DFT results

At the PBEsol level, Ir2RuW3 (P4/mmm, No. 123) shows a K_0 of 352 GPa.

At the MACE-MPA-0 (machine-learned potential) level, Co3Fe2Mn2 (Imm2, No. 44) shows a K_0 of 115 GPa.